DFT results

Formula	Space group	System	Theory	Volume per atom [A^3/atom]
AlB4N5	I-4	+3% uniaxial strain along [001]	TPSS	7
BiIn2Cu2Co2Sb	P1	P1 order with 50% unlike pairs	r2SCAN	17
Ge3Si4	R-3m	-	PBEsol	18
Ti2BN	Cmcm	+1.5% uniaxial strain along [010]	PBEsol	10
Sc3YO6	R-3	-	HSE06	13
HgHF	P4/nmm	-	PBEsol	12
GaTlSTe	P3m1	+2% biaxial strain in the (0001) plane	vdW-DF-C09	29
CoAl2	I41/amd	-	SG4	14
Ho2CN2O2	P-3m1	-	SevenNet-0 (machine-learned potential)	14
Cu3Pt2Co2	C2/m	-0.75% biaxial strain in the (001) plane	EAM (force field)	12
Zn6IrEuBa	P3m1	-	r2SCAN	20
YHfPt2	P4/mmm	-	PBEsol	19